First-principles data

* α-quartz SiO2 in P3221, interstitial Pt, charge +1, spin 1/2, about C2 symmetry: PBEsol on HSE06 geometries net spin on all the O atoms 0.28 electrons, net spin on all the Pt atoms 0.71 electrons, net spin on all the Si atoms 0.01 electrons